Computed values

At the level of a mean-field microkinetic model on RPBE//rev-vdW-DF2 (worse than guessing on published processes), thermal ALD of TiSi2 on Si-terminated C49-TiSi2(021) (axes a < c < b) from TiCpCl3, then Si3H8 (doses: 10 Pa for 2 s then 100 Pa for 10 s, with 5 s purges) (remark: this model missed its lab check; the model has no sink for the precursor's carbon, so any that stays limits growth; no growth of TiSi2; that may be false, as this functional puts deposition too far uphill) shows a net Si growth per cycle (400 °C) of 0.00 atoms/nm² and a net Ti growth per cycle (400 °C) of 0.00 atoms/nm².